Calculations on amorphous Sc2O3 in contact with Ga2AsP with r2SCAN meta-GGA (remark: a learned potential made the glass; this method failed its lab check) yield a dielectric layer mass density of 3.718 g cm⁻³ and a relative permittivity of the insulating film at optical frequencies of 4.258. With r2SCAN meta-GGA, we obtain for amorphous AlScO3 in contact with 4H-SiC (remark: a learned potential made the glass) a dielectric layer mass density of 3.316 g cm⁻³ and a relative permittivity of the insulating film at optical frequencies of 3.418.